First-principles data

According to r²SCAN, silicon replacing aluminum paired with zinc replacing aluminum in AlN (q = +1, point group C1) has a ⟨d(Si–N)⟩ over 4 N neighbors of the defect Si of 1.772 Å and a total spin magnetic moment of 1 Bohr magnetons. At the RPBE at r²SCAN's lattice level, beryllium replacing gallium paired with silicon replacing gallium in GaN (charge state 0, Cs symmetry) shows a ⟨d(Si–N)⟩ over 4 N neighbors of the defect Si of 1.785 Å and a ⟨d(Be–N)⟩ over 3 N neighbors of the defect Be of 1.782 Å.